First-principles data

Formula	Symmetry	observed	Theory	ΔE_f [eV/atom]
Ag2TiNbSe4	Cm	-	r2SCAN+rVV10	-0.76
Ni4Be2Zn2Si	I4mm	-	r2SCAN	-0.33
Sn3Se4	R-3m	-	r2SCAN+rVV10	-0.42
Mo3HSF23	I4mm	-	optB86b-vdW	-2.31
LiMgTiSbO6	R3	-	r2SCAN	-2.51
MgCuGe	P4/nmm	-	r2SCAN	-0.19
KMo2O4F5	C2	-	HSE06+D3	-2.28
W4BeB4	Cmcm	-	PBEsol	-0.37
Rh4Zr3Te4	I-42m	-	r2SCAN	-0.97
MgGeV2O8	P-4	-	HSE06	-2.32
TlLaSe2	P63/mmc	-	r2SCAN	-1.66
Sn2AsTe	R3m	-	r2SCAN+rVV10	-0.14
Li5AgMo2Te3Se4	P312	-	r2SCAN+rVV10	-0.81
Ca2Ni5O12	P-1	-	r2SCAN+U+rVV10	-1.29
chalcopyrite-type ZnSiP2	-	formation enthalpy -123.9 kJ/mol	r2SCAN	-0.40
SnGeF4	P21	-	r2SCAN+rVV10	-2.32
YSnSi	Cmcm	-	r2SCAN	-0.60
Ti15O14N7	P-3	-	r2SCAN	-2.67
Zr2MoAl3	P63/mmc	-	r2SCAN	-0.46
Y8N7F	Fm-3m	-	r2SCAN	-2.07
KSn2Sb2	C2/m	-	r2SCAN+rVV10	-0.26
Ni3Ru2Al6	I4/mmm	-	r2SCAN	-0.70
Ba16Cu7ThHfTe7O48	P4/mmm	-	r2SCAN+U	-2.29
Cs2MgCl4	I4/mmm	-	r2SCAN	-2.27